- NaSbTe₂ [R-3m]: DFT-r2SCAN electronic permittivity 14.02, lowest optical vibration at Γ 59 cm⁻¹, highest vibration at Γ, with the longitudinal shift 176 cm⁻¹, mean frequency of the polar vibrations 60 cm⁻¹
- Li2Si4O9 [P2]: DFT-r2SCAN electronic permittivity 2.12
- NaBe₂BO₃F₂ [P2₁]: DFT-r2SCAN electronic permittivity 2.17, lowest optical vibration 72 cm⁻¹, highest vibration at Γ, with the longitudinal shift 1428 cm⁻¹, frequency of Na in step with its own copies 150 cm⁻¹
- RaPb2F6 [I4/mmm]: DFT-r2SCAN electronic permittivity 2.87
- LaPbNaCl₆ [P3]: DFT-r2SCAN electronic permittivity 3.89
- Li₂Si₆O₁₃ [P-1]: DFT-r2SCAN electronic permittivity 2.22
- MoNbO₅Cl [Pm]: DFT-r2SCAN electronic permittivity 4.37
- SrCa2PN [Cc]: DFT-r2SCAN electronic permittivity 6.66, lowest optical vibration at Γ 35 cm⁻¹, highest vibration at Γ, with the longitudinal shift 471 cm⁻¹, mean frequency of the polar vibrations 135 cm⁻¹